Computed values

amorphous In-Ga-Zn oxide (In:Ga:Zn = 3:1:1), O atom (bonded to 3 In and 1 Zn; 3.31 Å from the defect) at an O vacancy (charge 0; the missing O was bonded to 3 In and 1 Ga; nearest metals In at 1.7 Å, Ga at 1.7 Å, In at 2.6 Å, In at 2.8 Å and In at 3.5 Å) / LAK on r²SCAN geometries (remark: such values missed their lab check; a learned potential made the glass) / quadrupole coupling C_Q of ¹⁷O: 2.47 MHz
reduced-density amorphous InGaZnO4 (ρ = 5.24 g cm⁻³), O atom (neighbours Ga at 1.80 Å (which has 3 O), Zn at 1.94 Å (4 O), Zn at 1.95 Å (4 O); 2.91 Å from the defect) at an O vacancy holding one H (charge +1; as H on metal; the missing O was bonded to 2 Ga and 1 Zn; nearest metals Ga at 1.7 Å, Ga at 1.8 Å, Zn at 3.4 Å, Ga at 3.9 Å and In at 3.9 Å) / LAK on r²SCAN geometries (remark: such values missed their lab check; a learned potential made the glass) / quadrupole coupling C_Q of ¹⁷O: -4.66 MHz / field-gradient asymmetry η: 0.74
amorphous In-Zn oxide (In:Zn = 1:2), O atom (bonded to 1 In and 3 Zn; 3.45 Å from the defect) at an O vacancy (charge +2; the missing O was bonded to 1 In and 3 Zn; nearest metals In at 2.3 Å, Zn at 2.4 Å, Zn at 2.5 Å, Zn at 2.7 Å and Zn at 3.3 Å) / r²SCAN (remark: such values missed their lab check; a learned potential made the glass) / quadrupole coupling C_Q of ¹⁷O: -1.44 MHz / field-gradient asymmetry η: 0.62
amorphous In-Ga-Zn oxide (In:Ga:Zn = 2:1:1), O atom (bonded to 2 In and 2 Ga; 2.57 Å from the defect) at an O vacancy holding one H (charge +1; as H on metal; the missing O was bonded to 2 Ga and 1 Zn; nearest metals Ga at 1.9 Å, Zn at 1.9 Å, Ga at 2.4 Å, Ga at 2.4 Å and Ga at 3.4 Å) / r²SCAN (remark: such values missed their lab check; a learned potential made the glass) / quadrupole coupling C_Q of ¹⁷O: 1.71 MHz / field-gradient asymmetry η: 0.59
amorphous mixed oxide of indium, gallium and zinc in the atomic proportions 1:2:1, O atom (bonded to 1 In and 2 Ga; 2.18 Å from the defect) at interstitial H (charge +1; as a hydroxyl; nearest metals Ga at 2.4 Å, Ga at 2.4 Å, Zn at 2.4 Å, Ga at 2.7 Å and Zn at 2.9 Å) / HSE06 on r²SCAN geometries (remark: such values missed their lab check; a learned potential made the glass) / quadrupole coupling C_Q of ¹⁷O: 4.60 MHz
amorphous mixed oxide of indium, gallium and zinc in the atomic proportions 1:3:6, O atom (bonded to 1 In, 1 Ga and 2 Zn; 2.88 Å from the defect) at interstitial H (charge +1; as a hydroxyl; nearest metals Zn at 2.5 Å, In at 2.5 Å, Zn at 2.8 Å, In at 2.8 Å and Zn at 2.8 Å) / HSE06 on r²SCAN geometries (remark: such values missed their lab check; a learned potential made the glass) / quadrupole coupling C_Q of ¹⁷O: -2.10 MHz
amorphous mixed oxide of indium, gallium and zinc in the atomic proportions 1:1:2, O atom (bonded to 1 In, 1 Ga and 1 Zn; 3.07 Å from the defect) at an O vacancy holding two H (charge +2; as one H on metal and a hydroxyl; the missing O was bonded to 3 In and 1 Zn; nearest metals Zn at 1.9 Å, In at 2.0 Å, In at 2.3 Å, In at 2.9 Å and Zn at 3.7 Å) / r²SCAN (remark: such values missed their lab check; a learned potential made the glass) / quadrupole coupling C_Q of ¹⁷O: 5.91 MHz / field-gradient asymmetry η: 0.23
amorphous mixed oxide of indium, gallium and zinc in the atomic proportions 2:1:2, O atom (bonded to 2 Ga and 1 Zn; 2.95 Å from the defect) at an O vacancy (charge 0; the missing O was bonded to 2 Ga and 1 Zn; nearest metals Ga at 1.4 Å, Ga at 1.7 Å, Zn at 2.0 Å, Zn at 3.0 Å and In at 3.2 Å) / r²SCAN (remark: such values missed their lab check; a learned potential made the glass) / quadrupole coupling C_Q of ¹⁷O: 3.91 MHz / field-gradient asymmetry η: 0.53
amorphous mixed oxide of indium, gallium and zinc in the atomic proportions 2:1:3, O atom (bonded to 2 In and 1 Ga; 3.91 Å from the defect) at interstitial H (charge -1; as H on metal; nearest metals Zn at 1.7 Å, In at 2.0 Å, Zn at 3.0 Å, In at 3.0 Å and Zn at 3.5 Å) / HSE06 on r²SCAN geometries (remark: such values missed their lab check; a learned potential made the glass; usually not the lowest form at this charge) / quadrupole coupling C_Q of ¹⁷O: 5.14 MHz